compound  space group  functional  remark  energy of formation [eV per atom]  observed
HgS  R3m  PET-OMAD-S (machine-learned potential)  -  -0.19  HgS (cinnabar, P3121): formation enthalpy = -13.9 kcal/mol (red form)
Ni₂ZnSn₄  R3̄m  AM05  doubtful: it includes the strain energy of another functional's geometry  -0.21  -
K₃Mg₂F₇  I4/mmm  TM  doubtful: it includes the strain energy of another functional's geometry  -3.32  -
SrGa₂P₂  P6₃/mmc  r²SCAN  -  -0.78  -
Ca₂YTe₃  P3̄m1  MACE-MPA-0 (machine-learned potential)  -  -1.56  -
LuAg₄  I4/m  r²SCAN  -  -0.21  -
CaAl₂Sb  P4/mmm  RPA@r2SCAN  -  -0.25  -
Y₄TiN₅  I4/m  PET-MAD-S 1.6 (machine-learned potential)  -  -1.90  -